At the DFT-HSE06 level, Si on N's site in Al7BN8 (space group Cm) (an ordered alloy, on the 2a site with 1 B + 3 Al neighbours at a mean 1.83 Å) shows a shortest Si–N bond length, q = +5 of 1.78 Å, a distance of the Si atom from the lattice site, charge +5 of 1.57 Å, a shortest Si–N bond length, q = +4 of 1.80 Å, a distance of the Si atom from the lattice site, charge +4 of 1.40 Å, a shortest Si–N bond length, q = +3 of 1.85 Å and a distance of the Si atom from the lattice site, charge +3 of 1.30 Å.